Formula	Symmetry	Theory	Remark	Formation energy [eV per atom]	measured
diantimony triselenide	R-3c	DFT-LDA	doubtful: it includes the strain energy of another functional's geometry	-0.12	Sb2Se3 (Pnma): formation enthalpy -30.5 kcal/mol (298 K, high-temperature calorimetry)
Sr2AuAl	R3m	r²SCAN	-	-0.52	-
VNi2Si2	P4/mbm	DFT-LDA	doubtful: it includes the strain energy of another functional's geometry	-0.51	-
Tl4O4ClFI2	Fmm2	HSE06+D3(BJ)	-	-0.76	-